## tetragonal Ir2ZnGe in P4/mmm
DFT (PBEsol) results
ab-plane ρ × λ: 15.22 10⁻¹⁶ Ω m²
ρλ product along [001]: 23.47 10⁻¹⁶ Ω m²
νH: 0.395
longitudinal sound speed in the polycrystalline material: 4.441 km s⁻¹
transverse acoustic velocity vT in polycrystalline form: 1.848 km s⁻¹
Debye temperature derived from elastic moduli: 259.9 K

## tetragonal Hf2Zr3Cu in P4/mmm
DFT (PBEsol) results
ab-plane ρ × λ: 8.850 10⁻¹⁶ Ω m²
ρλ product along [001]: 20.71 10⁻¹⁶ Ω m²
νH: 0.322
longitudinal sound speed in the polycrystalline material: 4.190 km s⁻¹
transverse acoustic velocity vT in polycrystalline form: 2.147 km s⁻¹
Debye temperature derived from elastic moduli: 262.9 K